First-principles data

MgIn₂SnAs₄ (space group I4̄2m), pressure: 2 GPa by PBE0+SOC => lowest zone-centre optic mode frequency (negative when imaginary) 58.26 cm-1
Hf₂TiNbN (space group P4/mmm) by r2SCAN meta-GGA => lowest zone-centre optic mode frequency (negative when imaginary) 125.9 cm-1
V2Ir3 (space group Immm), at 12 GPa by r2SCAN meta-GGA => lowest zone-centre optic mode frequency (negative when imaginary) 91.53 cm-1
Cu2ZnSiSSe3 (space group Cm) by PET-OMat-S+D3(BJ) (machine-learned potential) => lowest zone-centre optic mode frequency (negative when imaginary) 58.59 cm-1
YAu2Ge2 (space group I4/mmm), at 9 GPa by DFT (PBEsol) => lowest zone-centre optic mode frequency (negative when imaginary) 42.97 cm-1
BaCa₂Sb₂ (space group P3̄m1) by PET-MAD-S 1.6+D3(BJ) (machine-learned potential) => lowest zone-centre optic mode frequency (negative when imaginary) 76.55 cm-1
Na₂H₂ClF₃ (space group Pm), under biaxial strain of +1.5% in the (001) plane by r2SCAN meta-GGA => lowest zone-centre optic mode frequency (negative when imaginary) 63.34 cm-1
MnPt₅ (space group Cmmm) by r2SCAN meta-GGA => lowest zone-centre optic mode frequency (negative when imaginary) 93.49 cm-1
TaW₂Ti (space group Imm2) by r2SCAN meta-GGA => lowest zone-centre optic mode frequency (negative when imaginary) 132.3 cm-1
Sr₂ZnCdO₂Se₂ (space group Cm) by r2SCAN meta-GGA => lowest zone-centre optic mode frequency (negative when imaginary) 44.29 cm-1, average high-frequency dielectric constant 4.662, directionally averaged long-wavelength refractive index 2.159
CuIn₂PSe₂ (space group I4̄m2), pressure: 4 GPa by PET-OMAD-S (machine-learned potential) => lowest zone-centre optic mode frequency (negative when imaginary) 41.29 cm-1
Cd₄Hg₂STe₅ (space group P3m1), biaxially strained by +2% in the (0001) plane, cell otherwise fixed by Stillinger-Weber (force field) => lowest zone-centre optic mode frequency (negative when imaginary) 23.21 cm-1
CsRbInGaO₄ (space group I4̄), pressure: 9 GPa by r2SCAN meta-GGA => lowest zone-centre optic mode frequency (negative when imaginary) 87.97 cm-1, average high-frequency dielectric constant 3.466, directionally averaged long-wavelength refractive index 1.862
Zr₂Zn₃Ga (space group Pmm2) by MACE-MPA-0 (machine-learned potential) => lowest zone-centre optic mode frequency (negative when imaginary) 87.16 cm-1
AcScSeO₆ (space group P312), cell parameters taken from AcScTeO₆ by DFT (PBEsol) => lowest zone-centre optic mode frequency (negative when imaginary) 94.37 cm-1, average high-frequency dielectric constant 4.206, directionally averaged long-wavelength refractive index 2.051, birefringence n∥ − n⊥ relative to the optic axis -0.151
BiSI (space group P3m1) by r²SCAN+D3(BJ) => lowest zone-centre optic mode frequency (negative when imaginary) 63.20 cm-1